Calculated properties

[r2SCAN] (10-10) Ba3Se2Po surface [No. 164], film thickness 12.3 Å: E_vac − E_CBM = 2.47 eV
[r2SCAN] Cu3AsS4 [No. 215], Ge_As defect, 1 out of 4: energy of substitution = -1.20 eV